Calculated properties

Task: estimate the GGA-PBEsol result for Co2GaY2 [C2/m].
Answer: DOS within ~0.4 eV of EF 1.036 states/eV per atom, spin polarisation in the vicinity of the Fermi level -7.21 % and highest spin magnetic moment among all atomic sites 0.258 μ_B

Task: estimate the HSE result for Sn(Ga) (site 5 of 7) in ordered Ga0.875Al0.125Sb [Cm] (1 of 21 replaced).
Answer: calculated largest spacing between adjacent energy levels near the Fermi level 0.541 eV and calculated HOMO-LUMO energy gap ΔEHL 0.000 eV

Task: estimate the optPBE-vdW result for Nb2AsP [C2].
Answer: calculated HOMO-LUMO energy gap ΔEHL 0.000 eV

Task: estimate the r²SCAN result for Ni(Zn) in ilmenite-type zinc metatitanate (doped with 25% nickel).
Answer: total spin moment ms of the cell 2 μ_B and highest spin magnetic moment among all atomic sites 1.663 μ_B

Q: What does HSE give for a (110)-oriented surface of FeTi2 [I4/mmm] (8.3 Å slab)?
A: The DOS within ~0.2 eV of EF is 0.414 states/eV per atom.

Q: What does PET-OMAD-S (machine-learned potential) give for a neutral Ga vacancy (site 6 of 6) in InGa6P2As5 [Cm] (42-atom cell, from the pure elements)?
A: The energy of formation is 2.95 eV.

Q: What does HISS give for a (11-20)-oriented surface of CHfZr [P3m1] (4.9 Å slab)?
A: The E_vac − EF is 3.07 eV.

Q: What does HSE give for Ir2La6RhRu [R3]?
A: The DOS within ~0.4 eV of EF is 0.457 states/eV per atom.

Task: estimate the r2SCAN+SOC result for V4W [R-3m].
Answer: atomic volume 13.8 Å^3/atom

Q: What does HSE give for a (001)-oriented surface of Au2BaSe4V [I222] (8.3 Å slab) (remark: doubtful: the run may have ended in a false, metastable or unconverged electronic or spin state)?
A: The calculated bandgap is 1.18 eV.

Task: estimate the HSE06+D3(BJ) result for Bi(Se) (site 6 of 6) in InSe3 [P1] (doped with 8.33% bismuth).
Answer: calculated HOMO-LUMO energy gap ΔEHL 0.000 eV

Task: estimate the HSE result for V(Pt)^0 (11-fold site) in AgPt5Si [P4/mmm] (28-atom supercell, elemental reference states) (remark: doubtful: it includes the strain energy of another functional's geometry).
Answer: energy of formation 1.58 eV

Q: What does r2SCAN+rVV10+SOC give for Ru6Ta2Ti3W [Immm] (remark: doubtful: it includes the strain energy of another functional's geometry)?
A: The E_form is -0.50 eV per atom.

Task: estimate the OFR2 result for Bi(Sn) (site 2 of 2) in CaLaRu2Sn2 [P4mm] (1 of 8 replaced) (remark: doubtful: it includes the strain energy of another functional's geometry).
Answer: substitution energy E_sub 0.29 eV

Task: estimate the HSE result for Mg(Cr) (4-fold site) in Ca2Cr2O5 [Cm] (1 of 8 replaced) (remark: not the ground state).
Answer: a-axis lattice constant 7.730 Å, lattice parameter b 14.78 Å, unit-cell parameter c 5.367 Å, average nearest-neighbor distance at the 4-coordinate dopant site 1.959 Å and relative change in volume per atom -0.021 %

Q: What does MGGAC give for Ca2MgNZn [P4/mmm]?
A: The DOS within ~0.4 eV of EF is 0.532 states/eV per atom.